DFT results

Q: What does r²SCAN give for aragonite-type CEuO3?
A: The europium 5d occupation number per atom is 0.7, the Eu 5d-band center vs. VBM (occupied states) is -7.50 eV, the europium 4f occupation number per atom is 7.0, the Eu 4f-band center vs. VBM (occupied states) is -0.15 eV, the carbon 2p occupation number per atom is 1.4 and the C 2p-band center vs. VBM (occupied states) is -10.35 eV.

Q: What does r²SCAN give for Pd5SiBi in P4/mmm?
A: The modulus of rigidity (G) is 42.2 GPa, the elastic modulus is 116 GPa, the Poisson's ratio (μ) is 0.37, the density is 11.1 g/cm^3, the bulk modulus under hydrostatic loading is 152 GPa and the universal elastic anisotropy (AU) is 1.0.

Q: What does r²SCAN give for Ag2Mg8Pt in No. 12?
A: The density of states at the Fermi energy is 0.33 per eV per atom.

Task: estimate the r2SCAN+rVV10 result for Ca2Se6Tl2U in No. 12.
Answer: EFG tensor eigenvalue Vzz for U 2.93 ×10²¹ V/m² and ηQ(U) 0.48